We ran scalar-relativistic r2SCAN on the Mo–Ba pair (neutral atoms, isolated) (lowest-lying state found, taken as positive with the positive pole at Ba) and found that its dipole moment (1.4 Å apart) is 0.52 D, its dipole moment (1.5 Å apart) is 0.39 D, its dipole moment (1.6 Å apart) is 0.58 D, its dipole moment (1.8 Å apart) is 1.35 D, its dipole moment (2 Å apart) is 2.50 D and its dipole moment (2.2 Å apart) is 5.28 D. When gaseous Mo(OH)Cl4 is calculated with ωB97X-D3(BJ), the dipole moment is 1.67 D. We ran PBE0-D3(BJ) on gaseous Zr(iBu)(OMe)3 and found that its dipole moment is 1.73 D, its HOMO energy is -6.43 eV, its computed HOMO-LUMO gap is 6.11 eV, its zero-point energy is 640.8 kJ/mol, its standard entropy at 298 K is 595 J/(mol K) and its harmonic wavenumber of the strongest infrared band is 1209 cm-1. When gaseous MoO(Me-amd) (name: (N,N'-dimethylacetamidinato)oxomolybdenum) is calculated with ωB97M-V without VV10//ωB97X-D3(BJ), the dipole moment is 6.31 D.